First-principles data

Formula  Method  Remark  Result
a-La₂O₃-SiO₂-TiO₂ (molar ratio 29.9:45.5:24.7)  r2SCAN+rVV10  a learned potential made the glass  harmonic specific heat at 500 K 0.539 kJ/(kg K); harmonic specific heat at 600 K 0.561 kJ/(kg K)
Fe₇₅.₈Si₁₃B₉Nb₂Ag₀.₂ metallic glass  DFT (r2SCAN)  a learned potential made the glass  harmonic specific heat at 100 K 0.239 kJ/(kg K); harmonic specific heat at 150 K 0.335 kJ/(kg K); harmonic specific heat at 200 K 0.390 kJ/(kg K); harmonic specific heat at 250 K 0.423 kJ/(kg K); harmonic specific heat at 300 K 0.444 kJ/(kg K); harmonic specific heat at 400 K 0.468 kJ/(kg K)